{"formula": "amorphous InGaZnO4 of low density (4.75 g/cm³)", "case": "In atom (neighbours O at 2.07, 2.09, 2.12, 2.17 and 2.28 Å; nearest metal Zn at 3.08 Å; 7.76 Å from the defect) at an O vacancy (charge +1; the missing O was bonded to 2 In, 1 Ga and 1 Zn; nearest metals Ga at 1.9 Å, Zn at 2.4 Å, In at 2.7 Å, In at 2.8 Å and Zn at 3.4 Å)", "xc": "LAK on r2SCAN geometries", "remark": "not checked against measurements; a learned potential made the glass; the isotropic part lacks core polarization; this form is never the stable one in HSE06", "isotropic hyperfine interaction with the indium-115 nucleus [MHz]": 56.4, "principal ¹¹⁵In hyperfine coupling constant of least magnitude [MHz]": 55.6, "intermediate-magnitude principal value of the ¹¹⁵In hyperfine tensor [MHz]": 56.2, "¹¹⁵In hyperfine interaction along the principal axis of strongest coupling [MHz]": 57.5}
{"formula": "amorphous In-Zn oxide (In:Zn = 1:1)", "case": "In atom (neighbours O at 2.10, 2.12, 2.13 and 2.14 Å; nearest metal Zn at 3.22 Å; 2.0 Å from the defect) with the most spin in its sphere at an O vacancy (charge +1; the missing O was bonded to 2 In and 2 Zn; nearest metals Zn at 1.9 Å, In at 2.0 Å, In at 2.1 Å, Zn at 2.3 Å and Zn at 3.1 Å)", "xc": "HSE06 on r2SCAN geometries", "remark": "not checked against measurements; a learned potential made the glass; it may ionize in a larger cell; this method's Ga and In couplings were 30 to 70% too small in two measured radicals; the isotropic part lacks core polarization; this form is never the stable one in HSE06", "isotropic hyperfine interaction with the indium-115 nucleus [MHz]": 1242, "principal ¹¹⁵In hyperfine coupling constant of least magnitude [MHz]": 1200, "intermediate-magnitude principal value of the ¹¹⁵In hyperfine tensor [MHz]": 1201, "¹¹⁵In hyperfine interaction along the principal axis of strongest coupling [MHz]": 1325}
{"formula": "amorphous In-Ga-Zn-O (In:Ga:Zn = 1:3:6)", "case": "In atom (neighbours O at 2.00, 2.09, 2.19, 2.22 and 2.25 Å; nearest metal Zn at 3.02 Å; 3.99 Å from the defect) at interstitial H (charge 0; as H on metal; nearest metals Zn at 1.8 Å, Zn at 1.8 Å, Zn at 2.1 Å, Zn at 2.4 Å and Ga at 3.0 Å)", "xc": "DFT-r2SCAN", "remark": "a learned potential made the glass; the structure isn't a minimum in HSE06; this method's Ga and In couplings were 30 to 70% too small in two measured radicals; the isotropic part lacks core polarization; this form is never the stable one in HSE06", "isotropic hyperfine interaction with the indium-115 nucleus [MHz]": -45.2, "principal ¹¹⁵In hyperfine coupling constant of least magnitude [MHz]": -43.7, "intermediate-magnitude principal value of the ¹¹⁵In hyperfine tensor [MHz]": -45.6, "¹¹⁵In hyperfine interaction along the principal axis of strongest coupling [MHz]": -46.4}
{"formula": "amorphous In-Ga-Zn-O (In:Ga:Zn = 3:1:2)", "case": "In atom (neighbours O at 2.07, 2.11, 2.12, 2.20 and 2.37 Å; nearest metal Zn at 3.02 Å; 2.43 Å from the defect) at an O vacancy (charge +1; the missing O was bonded to 4 In; nearest metals In at 1.9 Å, In at 2.2 Å, In at 2.3 Å, In at 2.4 Å and Ga at 3.4 Å)", "xc": "HSE06 on r2SCAN geometries", "remark": "not checked against measurements; a learned potential made the glass; it may ionize in a larger cell; this method's Ga and In couplings were 30 to 70% too small in two measured radicals; the isotropic part lacks core polarization", "isotropic hyperfine interaction with the indium-115 nucleus [MHz]": 342, "principal ¹¹⁵In hyperfine coupling constant of least magnitude [MHz]": 329, "intermediate-magnitude principal value of the ¹¹⁵In hyperfine tensor [MHz]": 331, "¹¹⁵In hyperfine interaction along the principal axis of strongest coupling [MHz]": 366}
{"formula": "amorphous In-Ga-Zn oxide (In:Ga:Zn = 1:4:1)", "case": "In atom (neighbours O at 2.13, 2.29, 2.31 and 2.32 Å; nearest metal Ga at 3.14 Å; 1.23 Å from the defect) with the most spin in its sphere at an O vacancy (charge +1; the missing O was bonded to 1 In and 2 Ga; nearest metals In at 1.2 Å, Ga at 2.6 Å, Ga at 3.1 Å, Ga at 3.3 Å and Zn at 3.4 Å)", "xc": "HSE06 on r2SCAN geometries", "remark": "not checked against measurements; a learned potential made the glass; this method's Ga and In couplings were 30 to 70% too small in two measured radicals; the isotropic part lacks core polarization; this form is never the stable one in HSE06", "isotropic hyperfine interaction with the indium-115 nucleus [MHz]": 8652, "principal ¹¹⁵In hyperfine coupling constant of least magnitude [MHz]": 8568, "intermediate-magnitude principal value of the ¹¹⁵In hyperfine tensor [MHz]": 8575, "¹¹⁵In hyperfine interaction along the principal axis of strongest coupling [MHz]": 8813}
{"formula": "In-Ga-O in the amorphous phase (In:Ga at. ratio 1:1)", "case": "In atom (neighbours O at 2.04, 2.06, 2.13, 2.18 and 2.27 Å; nearest metal Ga at 3.01 Å; 5.11 Å from the defect) at an O vacancy (charge +1; the missing O was bonded to 2 In and 1 Ga; nearest metals In at 2.0 Å, Ga at 3.1 Å, In at 3.1 Å, Ga at 3.2 Å and Ga at 3.2 Å)", "xc": "LAK on r2SCAN geometries", "remark": "not checked against measurements; a learned potential made the glass; the isotropic part lacks core polarization; this form is never the stable one in HSE06", "isotropic hyperfine interaction with the indium-115 nucleus [MHz]": 114, "principal ¹¹⁵In hyperfine coupling constant of least magnitude [MHz]": 110, "intermediate-magnitude principal value of the ¹¹⁵In hyperfine tensor [MHz]": 111, "¹¹⁵In hyperfine interaction along the principal axis of strongest coupling [MHz]": 120}
{"formula": "amorphous In-Ga-Zn-O (In:Ga:Zn = 4:2:3)", "case": "In atom (neighbours O at 2.02, 2.06, 2.07 and 2.19 Å; nearest metal In at 3.14 Å; 4.83 Å from the defect) at an O vacancy (charge +1; the missing O was bonded to 1 In, 1 Ga and 1 Zn; nearest metals In at 1.5 Å, Zn at 2.1 Å, Zn at 2.8 Å, Ga at 3.2 Å and Ga at 3.4 Å)", "xc": "LAK on r2SCAN geometries", "remark": "not checked against measurements; a learned potential made the glass; the isotropic part lacks core polarization; this form is never the stable one in HSE06", "isotropic hyperfine interaction with the indium-115 nucleus [MHz]": 111, "principal ¹¹⁵In hyperfine coupling constant of least magnitude [MHz]": 107, "intermediate-magnitude principal value of the ¹¹⁵In hyperfine tensor [MHz]": 107, "¹¹⁵In hyperfine interaction along the principal axis of strongest coupling [MHz]": 119}
{"formula": "amorphous In-Ga-Zn-O (In:Ga:Zn = 1:2:1)", "case": "In atom (neighbours O at 2.05, 2.09, 2.13, 2.19, 2.23 and 2.59 Å; nearest metal Ga at 2.79 Å; 4.06 Å from the defect) at interstitial H (charge 0; as H on metal; nearest metals Zn at 1.7 Å, Ga at 2.3 Å, Ga at 2.6 Å, Ga at 2.9 Å and Ga at 3.0 Å)", "xc": "HSE06 on r2SCAN geometries", "remark": "a learned potential made the glass; this method's Ga and In couplings were 30 to 70% too small in two measured radicals; the isotropic part lacks core polarization; this form is never the stable one in HSE06", "isotropic hyperfine interaction with the indium-115 nucleus [MHz]": -18.6, "principal ¹¹⁵In hyperfine coupling constant of least magnitude [MHz]": -15.7, "intermediate-magnitude principal value of the ¹¹⁵In hyperfine tensor [MHz]": -19.8, "¹¹⁵In hyperfine interaction along the principal axis of strongest coupling [MHz]": -20.3}
{"formula": "amorphous In-Ga-Zn-O (In:Ga:Zn = 2:1:1)", "case": "In atom (neighbours O at 2.09, 2.16, 2.17, 2.17, 2.19 and 2.59 Å; nearest metal Ga at 3.00 Å; 4.67 Å from the defect) at an O vacancy (charge +1; the missing O was bonded to 1 In, 1 Ga and 1 Zn; nearest metals Ga at 1.8 Å, In at 2.3 Å, Zn at 2.6 Å, Ga at 3.4 Å and Zn at 3.5 Å)", "xc": "HSE06 on r2SCAN geometries", "remark": "not checked against measurements; a learned potential made the glass; it may ionize in a larger cell; this method's Ga and In couplings were 30 to 70% too small in two measured radicals; the isotropic part lacks core polarization; this form is never the stable one in HSE06", "isotropic hyperfine interaction with the indium-115 nucleus [MHz]": 73.4, "principal ¹¹⁵In hyperfine coupling constant of least magnitude [MHz]": 72.3, "intermediate-magnitude principal value of the ¹¹⁵In hyperfine tensor [MHz]": 72.3, "¹¹⁵In hyperfine interaction along the principal axis of strongest coupling [MHz]": 75.7}
{"formula": "amorphous In-Ga-Zn-O (In:Ga:Zn = 2:1:2)", "case": "In atom (neighbours O at 2.08, 2.12, 2.16, 2.16 and 2.22 Å; nearest metal Zn at 3.03 Å; 3.17 Å from the defect) at interstitial H (charge 0; as H on metal; nearest metals Zn at 1.7 Å, In at 2.0 Å, Zn at 3.1 Å, In at 3.2 Å and Ga at 3.3 Å)", "xc": "DFT-r2SCAN", "remark": "a learned potential made the glass; the structure isn't a minimum in HSE06; this method's Ga and In couplings were 30 to 70% too small in two measured radicals; the isotropic part lacks core polarization; this form is never the stable one in HSE06", "isotropic hyperfine interaction with the indium-115 nucleus [MHz]": -55.7, "principal ¹¹⁵In hyperfine coupling constant of least magnitude [MHz]": -54.1, "intermediate-magnitude principal value of the ¹¹⁵In hyperfine tensor [MHz]": -55.3, "¹¹⁵In hyperfine interaction along the principal axis of strongest coupling [MHz]": -57.6}
{"formula": "a-In2O3", "case": "In atom (neighbours O at 2.01, 2.07, 2.09, 2.13 and 2.61 Å; nearest metal In at 3.33 Å; 2.3 Å from the defect) at an O vacancy (charge +1; the missing O was bonded to 4 In; nearest metals In at 1.9 Å, In at 2.2 Å, In at 2.3 Å, In at 2.6 Å and In at 3.6 Å)", "xc": "HSE06 on r2SCAN geometries", "remark": "not checked against measurements; a learned potential made the glass; it may ionize in a larger cell; this method's Ga and In couplings were 30 to 70% too small in two measured radicals; the isotropic part lacks core polarization; this form is never the stable one in HSE06", "isotropic hyperfine interaction with the indium-115 nucleus [MHz]": 164, "principal ¹¹⁵In hyperfine coupling constant of least magnitude [MHz]": 156, "intermediate-magnitude principal value of the ¹¹⁵In hyperfine tensor [MHz]": 158, "¹¹⁵In hyperfine interaction along the principal axis of strongest coupling [MHz]": 179}
{"formula": "amorphous In-Ga-Zn oxide (In:Ga:Zn = 1:1:2)", "case": "In atom (neighbours O at 2.06, 2.15, 2.19, 2.23, 2.25 and 2.34 Å; nearest metal Zn at 3.01 Å; 4.73 Å from the defect) at an O vacancy (charge +1; the missing O was bonded to 2 In and 2 Zn; nearest metals In at 2.0 Å, Zn at 2.0 Å, In at 2.5 Å, Zn at 2.6 Å and Zn at 3.5 Å)", "xc": "DFT-r2SCAN", "remark": "not checked against measurements; a learned potential made the glass; this method's Ga and In couplings were 30 to 70% too small in two measured radicals; the isotropic part lacks core polarization; this form is never the stable one in HSE06", "isotropic hyperfine interaction with the indium-115 nucleus [MHz]": 54.2, "principal ¹¹⁵In hyperfine coupling constant of least magnitude [MHz]": 53.7, "intermediate-magnitude principal value of the ¹¹⁵In hyperfine tensor [MHz]": 53.8, "¹¹⁵In hyperfine interaction along the principal axis of strongest coupling [MHz]": 55.3}
{"formula": "amorphous In-Ga-Zn-O (In:Ga:Zn = 1:3:2)", "case": "In atom (neighbours O at 2.03, 2.03, 2.04 and 2.09 Å; nearest metal Zn at 2.91 Å; 4.6 Å from the defect) at an O vacancy (charge +1; the missing O was bonded to 2 Ga and 1 Zn; nearest metals Ga at 1.9 Å, Ga at 1.9 Å, Zn at 2.8 Å, Ga at 3.2 Å and Ga at 3.3 Å)", "xc": "HSE06 on r2SCAN geometries", "remark": "not checked against measurements; a learned potential made the glass; this method's Ga and In couplings were 30 to 70% too small in two measured radicals; the isotropic part lacks core polarization; this form is never the stable one in HSE06", "isotropic hyperfine interaction with the indium-115 nucleus [MHz]": 40.3, "principal ¹¹⁵In hyperfine coupling constant of least magnitude [MHz]": 35.9, "intermediate-magnitude principal value of the ¹¹⁵In hyperfine tensor [MHz]": 36.1, "¹¹⁵In hyperfine interaction along the principal axis of strongest coupling [MHz]": 48.8}
{"formula": "In-Ga-O in the amorphous phase (In:Ga at. ratio 2:1)", "case": "In atom (neighbours O at 2.04, 2.07, 2.16, 2.19 and 2.28 Å; nearest metal In at 3.07 Å; 2.52 Å from the defect) at an O vacancy (charge +1; the missing O was bonded to 2 In and 2 Ga; nearest metals Ga at 1.8 Å, In at 2.5 Å, Ga at 2.6 Å, In at 2.8 Å and Ga at 3.4 Å)", "xc": "DFT-r2SCAN", "remark": "not checked against measurements; a learned potential made the glass; it may ionize in a larger cell; this method's Ga and In couplings were 30 to 70% too small in two measured radicals; the isotropic part lacks core polarization; this form is never the stable one in HSE06", "isotropic hyperfine interaction with the indium-115 nucleus [MHz]": 215, "principal ¹¹⁵In hyperfine coupling constant of least magnitude [MHz]": 201, "intermediate-magnitude principal value of the ¹¹⁵In hyperfine tensor [MHz]": 204, "¹¹⁵In hyperfine interaction along the principal axis of strongest coupling [MHz]": 239}
{"formula": "In-Zn-O in the amorphous phase (In:Zn at. ratio 5:1)", "case": "In atom (neighbours O at 2.09, 2.14, 2.14, 2.14 and 2.15 Å; nearest metal In at 3.13 Å; 5.09 Å from the defect) at an O vacancy (charge +1; the missing O was bonded to 3 In; nearest metals In at 1.9 Å, In at 2.0 Å, In at 2.1 Å, In at 3.5 Å and In at 3.8 Å)", "xc": "LAK on r2SCAN geometries", "remark": "not checked against measurements; a learned potential made the glass; it may ionize in a larger cell; the isotropic part lacks core polarization; this form is never the stable one in HSE06", "isotropic hyperfine interaction with the indium-115 nucleus [MHz]": 114, "principal ¹¹⁵In hyperfine coupling constant of least magnitude [MHz]": 112, "intermediate-magnitude principal value of the ¹¹⁵In hyperfine tensor [MHz]": 112, "¹¹⁵In hyperfine interaction along the principal axis of strongest coupling [MHz]": 118}